HSEsol gives Cr1 Cs1 H6 Mg1 Rb1 in P3m1 ((101̄1)-layered antiferromagnetic order) a magnetization M of 0.00 μ_B/atom.

SOGGA predicts that Co1 Fe3 Ni4 in P4/mmm (sheared by +4.5% between the [100] and [001] axes) has a magnetization M of 1.48 μ_B/atom.

HSE06+D3(BJ) predicts that C26H12Br4FeO2S12 in C2/c (-2% biaxial strain in the (001) plane) has a magnetization M of 0.07 μ_B/atom.

r2SCAN+rVV10 gives S1 Te7 V2 W2 in P3m1 (ε_biax = +1% in the (0001) plane) a magnetization M of 0.16 μ_B/atom.